Task: estimate the ωB97M-V//ωB97X-D3(BJ) result for gaseous MoMe(CO)2⁻ (anion of: dicarbonyl(methyl)molybdenum) (remark: a ground state's spin is unsure).
Answer: ground-state multiplicity 3

Q: What does ωB97M-V//PBE0-D3(BJ) give for gaseous Cu(hfac)2(py) (hfac: hexafluoroacetylacetonato, py: pyridine)?
A: The spin multiplicity of the ground state is 2.

Task: estimate the ωB97M-V//ωB97X-D3(BJ) result for gaseous FeCpCl⁺ (cation of: chloro(cyclopentadienyl)iron) (remark: a ground state's spin is unsure; spin-contaminated).
Answer: ground-state multiplicity 4

Q: What does ωB97M-V//ωB97X-D3(BJ) give for gaseous RhS2⁺ (rearranged, cation of: rhodium disulfide) (remark: a ground state's spin is unsure)?
A: The ground-state multiplicity is 3.